DFT results

[DFT-r2SCAN] Ba5Ta4O15 (space group P-3m1), (0001) surface: specific surface energy = 0.69 J/m^2
[DFT-r2SCAN] Nb2B3 (space group Cmcm): heat of formation = -0.82 eV/atom
[DFT-r2SCAN] GaMgF5 (space group C2/c): volume = 11.8 A^3/atom
[DFT-r2SCAN] RhNiSc4(100) (space group I422): specific surface energy = 1.41 J/m^2
[DFT-HSE06] calcium cyanamide (space group R-3m): calculated smallest valence-to-conduction band separation at the same k-point = 5.69 eV
[r2SCAN+rVV10] CuMg2InS4 (space group Pmn21): pressure coefficient of the mean refractive index = -0.25 10⁻³ per GPa, maximum stress-optic coefficient = 26.14 per TPa, maximum acousto-optic figure of merit M2 for longitudinal waves = 7.90 10⁻¹⁵ s³/kg, largest Brillouin scattering figure of merit n⁷p²/ρv = 86.1 10⁻⁹ m² s/kg
[Boltzmann transport at a constant relaxation time (r2SCAN's bands fitted to HSE06's, with spin-orbit coupling)] Cu2HgSiSe2S2 (space group C2), temperature: 600, bands: hse06, doping: 19: CRTA Seebeck coefficient α at nh = 10¹⁹ cm⁻³ and T = 600 K = 419 μV/K, transport effective mass at a hole density of 10¹⁹ cm⁻³ and 600 K = 0.66 mₑ, Nv*K* for 10¹⁹ holes/cm³ at T = 600 K = 2.8, maximum p-type power factor at 600 K (τ = 10 fs) = 48.4 μW/(cm K²), peak thermoelectric power factor (PF) for holes along the most favourable axis at 600 K with a constant relaxation time of 10 fs = 59.5 μW/(cm K²), thermoelectric power factor (PF) anisotropy ratio, best/worst axis, with hole doping optimised for the best axis (T = 600 K) = 1.5
[r2SCAN+rVV10] Ba3Si2As4 (space group C2/c): theoretical density = 4.69 g/cm³, ΔE vs. competing phases = -6 meV/atom, cohesive energy of the solid = 4.17 eV/atom